DFT results

4H-carborundum, Mg–H complex (Mg_Si–H_i), 4H polytype, charge 0, spin 1/2, on the quasi-cubic site of Si, about C1 symmetry, nucleus: C with 3 Si at 1.85 to 1.87 Å and 1 Mg at 2.07 Å, with the most spin / HSE06 / isotropic ¹³C hyperfine coupling a: 43.7 MHz / axial ¹³C hyperfine coupling b (A∥ = a + 2b): 44.9 MHz / net spin on the atom (in its Voronoi cell): 0.463 electrons / net s spin on the atom (in its PAW sphere): 0.015 electrons / net p spin on the atom (in its PAW sphere): 0.253 electrons